First-principles data

Calculations on CdMn7O12 in Im-3, no. 204 with r²SCAN+U yield a volume dependence of the magnetic moment, ∂ln m/∂ln V of 0.35 and a bulk modulus under hydrostatic loading of 203 GPa.
With r2SCAN meta-GGA, we obtain for Sc4RhPd5 in C2/m, no. 12 a Drude plasma energy ħΩ_p of 3.28 eV, a √⟨v_F²⟩ of 3.92 ×10⁵ m/s, a ρλ of 20.0 ×10⁻¹⁶ Ω m², a min. plasma freq. of 3.06 eV, a largest principal plasma frequency of 3.40 eV and a ρ0λ along the best axis of 18.9 ×10⁻¹⁶ Ω m².
With r2SCAN meta-GGA, we obtain for Ir3S8 in R-3, no. 148 an elastic tensor component C15 of 0.2 GPa.
Calculations on La2PdAl10 in I4/mmm, no. 139 with r2SCAN meta-GGA yield a ρλ product along the least favorable axis of 66.1 ×10⁻¹⁶ Ω m².